Calculated properties

| Crystal | Symmetry | Theory | Wire-grid polarizer extinction ratio at 193 nm [dB] | Wire-grid transmittance T at λ = 193 nm [%] |
|---|---|---|---|---|
| MgS2 | Pa-3 | Meep, on r2SCAN with the gap of HSE06 | 0.1 | 3 |